Simulation summary

Calculations on H interstitial near the amorphous HfO$_{2}$/amorphous In$_{2}$O$_{3}$ interface (0.9 Å into the amorphous In2O3 from interface 1, bonded to 1 O at charge +1, bonded to 1 In at charge -1) with HSE06 (remark: one site in one model; shallow levels aren't counted) yield an equilibrium charge state over the entire bandgap of amorphous In$_{2}$O$_{3}$ of 1 e.